First-principles data

| Formula | System | Functional | Surface energy γ [J/m²] |
|---|---|---|---|
| tetrataenite (NiFe) | (101) slab, 8.1 Å film | DFT (PBEsol) | 2.51 |